compound & space group & functional & formation energy [eV/atom] \\
\hline
HgMg2SSe2 & Imm2 & PBE & -0.9 \\
H3Cu2O3I & R-3m & SevenNet-l3i5 (machine-learned potential) & -0.6 \\
trigonal Sn$_4$C$_3$Ge & P3m1 & rVV10 & 0.8 \\
hexagonal Co$_2$Rb$_2$CsF$_9$ & P6$_3$/mmc & PBE+U & -2.6 \\